Calculated properties

wurtzite AlN, O-on-N substitution complexed with a Zr-on-Al substitution, charge 0, spin 1, about Cs symmetry, nucleus: Al with 4 N at 1.85 to 1.90 Å, 3.33 Å from the atom with the most spin
functional: PBEsol on HSE06 geometries
remark: the ground state is unsure; the isotropic part lacks core polarization
isotropic ²⁷Al hyperfine coupling a: 6.58 MHz
axial ²⁷Al hyperfine coupling b (A∥ = a + 2b): 0.37 MHz

α-Al₂O₃, C-on-O substitution complexed with a Zr-on-Al substitution, charge 0, spin 1/2, about C1 symmetry, nucleus: Al with 6 O at 1.85 to 1.98 Å, 4.56 Å from the atom with the most spin
functional: DD-PBE0 on HSE06 geometries
remark: the isotropic part lacks core polarization
isotropic ²⁷Al hyperfine coupling a: 6.43 MHz
axial ²⁷Al hyperfine coupling b (A∥ = a + 2b): 0.81 MHz